Simulation summary

amorphous In-Ga-Zn-O (In:Ga:Zn = 3:1:1), O atom (of a hydroxyl; neighbours Zn at 2.01 Å (which has 4 O), In at 2.12 Å (4 O), Zn at 2.18 Å (5 O); H at 1.013 Å; 1.01 Å from the defect) at interstitial H (charge -1; as a hydroxyl; nearest metals In at 2.3 Å, Zn at 2.3 Å, Zn at 2.6 Å, In at 2.7 Å and In at 2.8 Å) by LAK on r2SCAN geometries (remark: such values missed their lab check; a learned potential made the glass; it may ionize in a larger cell; metals trap two of the electrons, and in HSE06 such forms are almost never as stable as charge +1; the sign means little, as η is near 1) -> C_Q (e²qQ/h) of ¹⁷O -3.49 MHz, quadrupolar asymmetry 0.78
amorphous In-Ga-O with In:Ga = 2:1, O atom (neighbours Ga at 1.84 Å (which has 4 O), In at 2.18 Å (6 O), In at 2.26 Å (5 O); 2.58 Å from the defect) at interstitial H (charge -1; as H on metal; nearest metals Ga at 1.6 Å, In at 2.5 Å, In at 2.8 Å, In at 3.0 Å and Ga at 3.2 Å) by r²SCAN (remark: such values missed their lab check; a learned potential made the glass; usually not the lowest form at this charge) -> C_Q (e²qQ/h) of ¹⁷O 4.19 MHz, quadrupolar asymmetry 0.29
amorphous In-Ga-Zn-O (In:Ga:Zn = 3:2:1), O atom (bonded to 2 In and 1 Ga; 3.07 Å from the defect) at an O vacancy (charge +2; the missing O was bonded to 3 In and 1 Zn; nearest metals In at 2.3 Å, In at 2.3 Å, Zn at 2.5 Å, In at 2.5 Å and Ga at 3.4 Å) by r²SCAN (remark: such values missed their lab check; a learned potential made the glass; includes a lasting rearrangement of the glass) -> C_Q (e²qQ/h) of ¹⁷O 5.09 MHz, quadrupolar asymmetry 0.26
amorphous Ga-Zn-O with Ga:Zn = 5:1, O atom (bonded to 3 Ga; 3.25 Å from the defect) at interstitial H (charge -1; as a hydroxyl; nearest metals Zn at 2.3 Å, Ga at 2.3 Å, Ga at 2.4 Å, Ga at 2.7 Å and Ga at 3.0 Å) by LAK on r2SCAN geometries (remark: such values missed their lab check; a learned potential made the glass; metals trap two of the electrons; includes a lasting rearrangement of the glass) -> C_Q (e²qQ/h) of ¹⁷O 5.03 MHz
amorphous In-Zn oxide (In:Zn = 5:1), O atom (bonded to 4 In at 2.08 to 2.58 Å), defect-free, quenched sample 7 by r²SCAN (remark: such values missed their lab check; a learned potential made the glass) -> C_Q (e²qQ/h) of ¹⁷O 4.49 MHz, quadrupolar asymmetry 0.46
amorphous In-Zn oxide (In:Zn = 2:1), O atom (bonded to 4 In and 1 Zn; 3.48 Å from the defect) at interstitial H (charge +1; as a hydroxyl; nearest metals In at 2.6 Å, In at 2.6 Å, In at 2.6 Å, In at 2.7 Å and Zn at 2.8 Å) by HSE06 on r2SCAN geometries (remark: such values missed their lab check; a learned potential made the glass; includes a lasting rearrangement of the glass) -> C_Q (e²qQ/h) of ¹⁷O -1.92 MHz
amorphous In-Ga-Zn oxide (In:Ga:Zn = 1:4:1), O atom (bonded to 2 Ga and 1 Zn; to 1 In, 2 Ga and 1 Zn without the defect; 2.62 Å from the defect) at interstitial H (charge -1; as a hydroxyl; nearest metals Ga at 2.5 Å, Zn at 2.7 Å, In at 2.7 Å, Ga at 3.0 Å and In at 3.0 Å) by r²SCAN (remark: such values missed their lab check; a learned potential made the glass; it may ionize in a larger cell; metals trap two of the electrons, and in HSE06 such forms are almost never as stable as charge +1; includes a lasting rearrangement of the glass) -> C_Q (e²qQ/h) of ¹⁷O 5.63 MHz, quadrupolar asymmetry 0.74
amorphous In-Ga-Zn-O (In:Ga:Zn = 2:1:3), O atom (bonded to 2 In and 2 Zn at 1.94 to 2.59 Å), defect-free, melt-quenched sample 5 by HSE06 on r2SCAN geometries (remark: such values missed their lab check; a learned potential made the glass) -> C_Q (e²qQ/h) of ¹⁷O -1.97 MHz
amorphous In-Ga-Zn-O (In:Ga:Zn = 1:2:1), O atom (bonded to 1 In, 1 Ga and 1 Zn; 3.30 Å from the defect) at interstitial H (charge -1; as a hydroxyl; nearest metals Ga at 2.3 Å, Ga at 2.4 Å, In at 2.5 Å, Ga at 2.6 Å and In at 2.9 Å) by HSE06 on r2SCAN geometries (remark: such values missed their lab check; a learned potential made the glass; metals trap two of the electrons, and in HSE06 such forms are almost never as stable as charge +1; includes a lasting rearrangement of the glass) -> C_Q (e²qQ/h) of ¹⁷O 5.95 MHz
amorphous Ga-Zn oxide (Ga:Zn = 1:5), O atom (bonded to 4 Zn; 3.15 Å from the defect) at an O vacancy holding one H (charge -1; as H on metal; the missing O was bonded to 1 Ga and 3 Zn; nearest metals Ga at 1.7 Å, Zn at 1.8 Å, Zn at 2.3 Å, Zn at 2.6 Å and Zn at 3.1 Å) by HSE06 on r2SCAN geometries (remark: such values missed their lab check; a learned potential made the glass; it may ionize in a larger cell; metals trap two of the electrons, and in HSE06 such forms are almost never as stable as charge +1) -> C_Q (e²qQ/h) of ¹⁷O 3.00 MHz
amorphous Ga-Zn oxide (Ga:Zn = 1:1), O atom (bonded to 1 Ga and 3 Zn; 3.60 Å from the defect) at an O vacancy holding two H (charge +2; as one H on metal and a hydroxyl; the missing O was bonded to 2 Ga and 1 Zn; nearest metals Zn at 1.7 Å, Ga at 1.8 Å, Ga at 3.0 Å, Ga at 3.1 Å and Ga at 3.6 Å) by LAK on r2SCAN geometries (remark: such values missed their lab check; a learned potential made the glass; includes a lasting rearrangement of the glass) -> C_Q (e²qQ/h) of ¹⁷O -3.24 MHz
amorphous In-Ga oxide (In:Ga = 1:5), O atom (bonded to 1 In and 2 Ga; 3.62 Å from the defect) at interstitial H (charge -1; as H on metal; nearest metals In at 1.8 Å, In at 2.0 Å, Ga at 2.8 Å, Ga at 2.8 Å and In at 3.2 Å) by r²SCAN (remark: such values missed their lab check; a learned potential made the glass; usually not the lowest form at this charge; includes a lasting rearrangement of the glass) -> C_Q (e²qQ/h) of ¹⁷O 5.25 MHz, quadrupolar asymmetry 0.43
amorphous In-Ga-O with In:Ga = 3:1, O atom (bonded to 2 In and 1 Ga; 3.63 Å from the defect) at an O vacancy holding two H (charge 0; as two H on metals; the missing O was bonded to 3 In and 1 Ga; nearest metals Ga at 2.1 Å, In at 2.2 Å, In at 2.2 Å, In at 2.3 Å and In at 3.6 Å) by HSE06 on r2SCAN geometries (remark: such values missed their lab check; a learned potential made the glass) -> C_Q (e²qQ/h) of ¹⁷O 4.84 MHz
amorphous In-Zn-O with In:Zn = 1:3, O atom (bonded to 1 In and 3 Zn; 3.37 Å from the defect) at an O vacancy holding one H (charge +1; as H on metal; the missing O was bonded to 1 In and 3 Zn; nearest metals Zn at 1.8 Å, Zn at 2.0 Å, In at 2.4 Å, Zn at 2.5 Å and Zn at 3.0 Å) by HSE06 on r2SCAN geometries (remark: such values missed their lab check; a learned potential made the glass) -> C_Q (e²qQ/h) of ¹⁷O 1.79 MHz
amorphous In-Ga-O with In:Ga = 1:2, O atom (bonded to 2 In and 1 Ga; 3.18 Å from the defect) at an O vacancy holding one H (charge +1; as H on metal; the missing O was bonded to 1 In and 2 Ga; nearest metals Ga at 1.7 Å, In at 2.2 Å, Ga at 2.4 Å, In at 3.2 Å and Ga at 3.6 Å) by HSE06 on r2SCAN geometries (remark: such values missed their lab check; a learned potential made the glass) -> C_Q (e²qQ/h) of ¹⁷O 5.55 MHz
amorphous In-Ga-Zn oxide (In:Ga:Zn = 2:3:1), O atom (bonded to 2 Ga and 1 Zn; 3.06 Å from the defect) at an O vacancy with one H 3.9 Å away (charge -1; as H on metal; the missing O was bonded to 1 In, 2 Ga and 1 Zn; the metals nearest to the vacant site are Zn at 1.5 Å, Ga at 1.8 Å, Ga at 2.1 Å, Zn at 2.6 Å and In at 3.6 Å) by LAK on r2SCAN geometries (remark: such values missed their lab check; a learned potential made the glass; metals trap two of the electrons, and in HSE06 such forms are almost never as stable as charge +1) -> C_Q (e²qQ/h) of ¹⁷O 4.63 MHz